With DFT (r2SCAN), we obtain for Sn3SiGe4 (space group Amm2) an energy of formation of 0.10 eV/atom.
With DFT (PBEsol), we obtain for MnSc2S2Se2 (space group P1) a volume of 25.5 Å³/atom.
With MACE-MPA-0 (machine-learned potential), we obtain for Cs2SrMgBr6 (space group Fm-3m, #225) a longitudinal speed of sound in a polycrystal of 2.971 km/s, a transverse speed of sound in a polycrystal of 1.608 km/s and an elastic Debye temperature of 159.6 K.
With HSEsol, we obtain for Nb3Cu2 (space group I4/mmm, #139) a density of states within about 0.2 eV of the Fermi level of 0.482 states/eV per atom.